{"formula": "FeB-type HfSi", "sg": "Pnma", "case": "(100)-oriented surface, 13.6 Å film", "xc": "DFT (LDA)", "surface energy γ [J m⁻²]": 2.8}
{"formula": "α-cristobalite SiO2", "case": "(001)-oriented surface, 7.0 Å film", "xc": "DFT-PBEsol", "surface energy γ [J m⁻²]": 2.0, "expt.": "SiO2 (phase not stated): mean surface energy = 0.287 J/m² (surface free energy in vacuo)"}
{"formula": "ordered Mg0.75Zn0.25O", "sg": "P3m1", "case": "(11-20)-oriented surface, 8.2 Å film", "xc": "rigid-ion Morse (force field)", "surface energy γ [J m⁻²]": 1.3}
{"formula": "AuCu2Sn", "sg": "Ama2", "case": "(100) surface, 8.7 Å film", "xc": "DFT-PBE", "remark": "doubtful: it includes the strain energy of another functional's geometry", "surface energy γ [J m⁻²]": 0.7}